Crystal & Symmetry & Case & Functional & Remark & Result \\
\hline
Hf3CN2 & C2/c & O substituting for N (site 1 of 2), 1 in 12 & r²SCAN+D3(BJ)-ATM & - & density of states within about 0.4 eV of the Fermi level 0.224 states/eV per atom \\
TiTaW$_2$ & P$\bar{3}$m1 & substitutional Hf impurity at the Ti site (next to 6 Ta and 8 W), 11.1% Hf & RPBE & - & density of states within about 0.4 eV of the Fermi level 1.004 states/eV per atom \\
CdSnAs$_2$ & R$\bar{3}$m & substitutional Al impurity at the Cd site, 1 in 7 & PBE & - & density of states within about 0.4 eV of the Fermi level 0.479 states/eV per atom \\
RuRh & P4/mmm & - & PBEsol+D3(BJ)-ATM & - & density of states within about 0.4 eV of the Fermi level 1.047 states/eV per atom; shear modulus (Hill average) 211.5 GPa; Young's modulus (Hill average) 525.5 GPa; Poisson's ratio (Hill average) 0.243; longitudinal speed of sound in a polycrystal 6.960 km/s; transverse speed of sound in a polycrystal 4.058 km/s \\
zinc-blende Sn$_{0.5}$Ge$_{0.5}$ & - & - & LDA & - & density of states within about 0.4 eV of the Fermi level 0.069 states/eV per atom \\
TaWO$_4$ & I4$_1$md & - & PBE & - & density of states within about 0.4 eV of the Fermi level 0.312 states/eV per atom \\
Si4GeSn3 & R3m & - & LDA & - & density of states within about 0.4 eV of the Fermi level 0.060 states/eV per atom \\
TiRu$_2$Al & P4/mmm & substitutional Ag impurity at the Ru site, 12.5% Ag & PBEsol & doubtful & density of states within about 0.4 eV of the Fermi level 0.287 states/eV per atom \\
WReO$_6$ & P4/mmm & neutral vacancy on the Re sublattice, 32-atom cell & r2SCAN & doubtful & density of states within about 0.4 eV of the Fermi level 0.439 states/eV per atom \\
RuAl$_2$ & P4/mmm & - & PBE & - & density of states within about 0.4 eV of the Fermi level 0.370 states/eV per atom \\
MgAl$_3$ & Cmmm & substitutional Sn impurity at the Mg site, 1 in 8 & PBEsol & doubtful & density of states within about 0.4 eV of the Fermi level 0.363 states/eV per atom \\
HfTa2Ge4Si2 & P2 & - & rev-vdW-DF2 & - & density of states within about 0.4 eV of the Fermi level 0.275 states/eV per atom; energy of mixing from Ta3Ge4Si2 and Hf3Ge4Si2 in the C222 structure -9.884 meV/atom \\